1. H-covered Si(001)-2×1, band of the twist of GeH2 bonded to two Si (mixed with the wag of GeH2 bonded to two Si; 2 modes per cell) at the reacting site before the step H* + H* → H2(g) (with one atom from each of two neighbouring top atoms that aren't dimerised (GeH-H and GeH-H); each site atom also has an outer H), 2.4 nm² cell: DFT-PBEsol harmonic wavenumber (intensity-weighted mean) 553 cm-1